First-principles data

Ru(10-11) slab with a single Rh-for-Ru substitution at 2.3 Å depth; rev-vdW-DF2 (remark: this method missed its lab check on pure metals); substitution energy (Rh taken from solid Rh, Ru returned to solid Ru): 0.14 eV; segregation energy (from the like site 4.4 Å deep, negative if this site is favored): 0.16 eV